Simulation summary

We ran r²SCAN on HSE06 geometries on Rh at the Al position in sapphire (aluminium oxide) (charge +1, spin 1/2, about C1 symmetry, nucleus: O with 3 Al at 1.86 to 2.00 Å and 1 Rh at 1.95 Å, 1.95 Å from the atom with the most spin) (remark: in a test radical the isotropic part was over 25% off the all-electron value) and found that its ¹⁷O A$_{iso}$ is -9.47 MHz and its anisotropic ¹⁷O hyperfine coupling constant b (A∥ = a + 2b) is -10.3 MHz.

We ran DD-PBE0 on HSE06 geometries on a C–Si defect pair (C$_{O}$–Si$_{Hf}$) in ferroelectric orthorhombic hafnium dioxide (charge +1, spin 1/2, on the O site with 4 Hf at a mean 2.18 Å, about C1 symmetry, nucleus: O with 3 Hf at 2.02 to 2.14 Å, 3.14 Å from the atom with the most spin) (remark: the electron may be partly the host's own) and found that its ¹⁷O A$_{iso}$ is -7.54 MHz, its anisotropic ¹⁷O hyperfine coupling constant b (A∥ = a + 2b) is -3.14 MHz, its ¹⁷O nuclear quadrupole coupling e²Qq/h is 1.21 MHz and its Voronoi spin population of the atom is 0.024 electrons.

We ran PBEsol on HSE06 geometries on Al on Zr's site next to Cl on O's site in monoclinic ZrO2 [P21/c] (charge +1, spin 1/2, on the O site with 3 Zr at a mean 2.09 Å, about C1 symmetry, nucleus: O with 4 Zr at 2.14 to 2.41 Å, 2.51 Å from the atom with the most spin) (remark: this charge is never the stable one) and found that its ¹⁷O A$_{iso}$ is -5.04 MHz, its anisotropic ¹⁷O hyperfine coupling constant b (A∥ = a + 2b) is -6.04 MHz, its ¹⁷O nuclear quadrupole coupling e²Qq/h is -0.96 MHz and its Voronoi spin population of the atom is 0.036 electrons.